## γ-magnesium orthosilicate, -1.5% strain applied along the [111] axis
HSE06 results
calculated band-gap energy: 7.04 eV
lab value: unstrained Mg2SiO4 (forsterite, Pnma): optical gap 7.5 eV (single crystal, onset of absorption, possibly excitonic, band gap may be higher, optical transmission)

## CuSn2 (R-3m, rhombohedral), using the AuSn2 cell parameters
HSE06 results
calculated band-gap energy: 0.00 eV